Calculated properties

At the r2SCAN + SOC level, Cs2Pd3S4 (Fmmm) shows a valence spin splitting of 0.00 meV, a valence spin splitting coefficient α of 0.00 eV Å, a conduction spin splitting of 0.00 meV and a conduction spin splitting coefficient α of 0.00 eV Å.

At the r2SCAN meta-GGA level, CaNiAs (P-6m2) shows an absorption of a small sphere in water (400 to 700 nm) of 34 μm²/μm³ and an absorption of a small sphere in water (700 to 1350 nm) of 5.4 μm²/μm³.